When Mg2Ni2Cu (P4/mbm) is calculated with DFT (r2SCAN), the plasma frequency is 4.36 eV, the square root of the mean-square Fermi velocity is 6.45 ×10⁵ m/s, the bulk resistivity × electron mean free path is 18.4 ×10⁻¹⁶ Ω m², the ω<sub>p</sub>,min is 3.00 eV, the largest principal plasma frequency is 6.24 eV and the ρλ product along the best axis is 10.3 ×10⁻¹⁶ Ω m². We ran r2SCAN+rVV10 on C<sub>15</sub>H<sub>13</sub>N<sub>3</sub>OS<sub>2</sub> (No. 2) and found that its computed E<sub>gap</sub> is 3.27 eV. When CoSc<sub>4</sub> (No. 141) is calculated with DFT (r2SCAN), the imaginary part of the interband dielectric function at 3 eV is 14 and the imaginary part of the interband dielectric function at 5 eV is 5.2. When Ca2AuZn4Ga3 (P-4m2) is calculated with DFT (r2SCAN), the second-order elastic constant C<sub>11</sub> is 103 GPa, the second-order elastic constant C<sub>12</sub> is 34.6 GPa, the second-order elastic constant C<sub>13</sub> is 61.5 GPa, the second-order elastic constant C<sub>33</sub> is 107 GPa, the second-order elastic constant C<sub>44</sub> is 27.3 GPa and the second-order elastic constant C<sub>66</sub> is 27.0 GPa.